First-principles data

Sb2SeTe2, two-dimensional crystal, biaxial strain ε∥ = +1.2%
functional: DFT-PBE
ionization energy: 5.1 eV

Ge2Sb4SeTe7 (Cm), two-dimensional crystal, 2-layer
functional: r²SCAN+rVV10
remark: doubtful
ionization energy: 5.1 eV

2H-GaSb(11-20) surface, 12.9 Å thick
functional: DFT-PBE
ionization energy: 4.5 eV
expt.: GaSb (F-43m): ionisation energy = 4.8 eV (photoemission threshold)

In2TeSe (R3m), two-dimensional crystal, 1-layer slab
functional: r²SCAN+D3(BJ)
remark: doubtful
ionization energy: 5.6 eV

carobbiite (KF), (110) face, 7.5 Å thick
functional: HSE06@PBE
ionization energy: 7.4 eV
expt.: KF (Fm-3m): ionisation energy = 10.44 eV (photoelectric threshold)

Li2O (Fm-3m), (111) surface, 5.3 Å film
functional: MS2
ionization energy: 3.9 eV

WSTe (P-3m1), two-dimensional crystal, 3-layer
functional: DFT-r2SCAN
remark: doubtful
ionization energy: 5.2 eV

Ge2Sc2SeTe4(010) surface (Cm), 11.5 Å thick
functional: DFT-PBEsol
ionization energy: 4.9 eV